With DD-r²SCAN, we obtain for Sn on In's site next to Zn on Ga's site in InGaZnO4 (P2/m) (with its cations ordered, on the In site with 6 O neighbours at a mean 2.19 Å, net spin 1 μB at charge +1 and 0 μB at charge 0) (remark: such values missed their lab check) a luminescence band width at 0 K for capture of an electron by the defect with charge +1 of 0.52 eV.
Calculations on Ag on Ga's site in zinc-blende GaSb (F-43m) (in the growth that favours it most, with chemical potentials relative to the elements of 0 eV for Ag and -0.42 eV for Ga) with r²SCAN+rVV10 with HSE06 band edges (remark: an unsure finite-size correction; not checked against measurements) yield an energy of formation for net charge 0 with the electron chemical potential at the VBM of 1.48 eV, an energy of formation for net charge -1 with the electron chemical potential at the VBM of 1.65 eV, an energy of formation for net charge -2 with the electron chemical potential at the VBM of 2.01 eV and a formation energy (E_F = E_g/2) of 1.13 eV.
With DD-PBE0 on HSE06 geometries, we obtain for the (Cl_O–Ta_Zr) defect complex in monoclinic zirconium oxide (P2_1/c) (charge +1, spin 1/2, on the O site with 3 Zr at a mean 2.09 Å, about C1 symmetry, nucleus: Zr with 7 O at 2.04 to 2.32 Å, 4.0 Å from the atom with the most spin) (remark: not checked against measurements) an e²qQ/h (⁹¹Zr) of -23.3 MHz.
With optB88-vdW on rev-vdW-DF2 geometries, we obtain for an ordered monolayer of the thiol C6H6S (R-SH → RS* + ½ H2, R = phenyl) on bare CoSi2(111), ending in a Si-Co-Si trilayer (coverage 4.1 molecules nm⁻², 2 per surface cell) (remark: not checked against measurements; noisy by about 0.05 eV) a substrate work function before coating of 5.31 eV.
With CCSD(T)//ωB97X-D3(BJ), we obtain for gas-phase Ni(CO)2⁺ production via e⁻ + Ni(C2H4)(CO)2 → Ni(CO)2⁺ + C2H4 + 2e⁻ (remark: not checked against measurements; a large triples correction) a thermochemical onset at 0 K of 9.36 eV.
With optB88-vdW//rev-vdW-DF2, we obtain for the (0001) facet of Ti5Si3, Si/Ti-terminated, with adsorbed SiF (A = 1.44 nm²) (remark: not checked against measurements; a forced packing, past saturation; the program warned about an electronic state) a mean energy of formation per adspecies at a surface density of 15.3 nm⁻², relative to HF(g), SiH4(g) and H2(g) of -1.08 eV.
Calculations on the reaction CH2CH(CH2)O* → CH2CHCH2* + O* on Rh(100) with RPBE//rev-vdW-DF2 (remark: not checked against measurements) yield a reaction energy with each species adsorbed separately of -0.59 eV.
With RPBE//rev-vdW-DF2, we obtain for MoH2Cp2 adsorbed on Mo(110) precovered with 11.4 NH per nm² (1.75 nm² cell) (remark: the same calculation in rev-vdW-DF2 missed its lab check on clean surfaces; it may split as it lands; an adsorbate's ring lies on the surface, and has nearly left its metal; an adsorbed state may be short-lived; it binds differently on the clean surface) an adsorption energy difference from the bare surface (positive if weaker) of 2.69 eV.
Calculations on an O atom (bonded to 1 In, 1 Ga and 1 Zn; to 1 In, 1 Ga and 2 Zn without the defect; 2.30 Å from the defect) at an O vacancy (charge +2; the missing O was bonded to 2 In and 1 Ga; nearest metals In at 2.1 Å, In at 2.4 Å, Ga at 2.8 Å, Ga at 3.1 Å and Zn at 3.3 Å) in amorphous In-Ga-Zn-O (In:Ga:Zn = 2:3:1) with r2SCAN (remark: not checked against measurements; a learned potential made the glass; includes a lasting rearrangement of the glass; without the cell's charged background, about 0.2 eV higher per unit of positive charge; with the core hole its sign may differ) yield an initial-state contribution to the O 1s binding energy shift from the average over O atoms in the defect-free film of 0.11 eV and a ΔE_B(O 1s, initial state) with respect to the same site in the defect-free cell of -0.50 eV.
Calculations on AlAs (F-43m) with Si on 3.12% of the As sites (6.8×10²⁰ cm⁻³) (periodic array of neutral dopants, at the undoped r2SCAN lattice, no spin-orbit coupling) with TASK on r²SCAN geometries (remark: not checked against measurements) yield a doping-induced valence band edge shift (aligned at the host cores) of 0.184 eV, a fraction of spectral weight preserved at the valence band edge of 83 %, a silicon character of the valence band edge of 11 %, an E_C(doped) − E_C(undoped) with the host cores aligned of 0.033 eV, an unfolded weight at the conduction band edge E_c of 100 % and a Si character of the CBM of 1.1 %.
With ωB97M-V//ωB97X-D3(BJ), we obtain for the gas-phase dissociation Ge(dmae)2 → Ge(dmae) + dmae (dmae: 2-dimethylaminoethoxo) (remark: not checked against measurements) an energy required to break the bond at T = 0 K of 4.14 eV.
With r2SCAN, we obtain for an N dangling bond bonded to three Ga in the Al2SiO5/GaN(0001) interfacial region (1.1 Å into the GaN from interface 2, the N face, (000-1), of GaN against Al2SiO5, total charge +1, reaction: among the atoms of N-H + H on an anion, a step that breaks N-H and O-H and forms N-H and O-H) (remark: one path at one site in one model; the reactants have a lower arrangement; not checked against measurements) an initial state energy (E_IS) with respect to the isolated neutral DB, gaseous H2 and a hole at the GaN valence band edge of -3.59 eV.